Computed values

A phosphorus interstitial defect in bixbyite In₂O₃ (space group Ia3̄, no. 206) (charge state +5) was studied in GGA-PBEsol (remark: rough, as an atom is too loosely held to be harmonic), where its spring constant for stretching between phosphorus and the closest oxygen atom equals 30.3 eV/Å², its P–O stretching force constant for the 2nd to 3rd nearest O atoms equals 28.2 eV/Å² and its bond-stretching force constant k between P and its 4th closest O atom equals 26.0 eV/Å².